DFT results

LiAlSi2As4 in I-4 by HSE06 → theoretical E_g^dir 1.76 eV, theoretical band gap including spin-orbit coupling 1.69 eV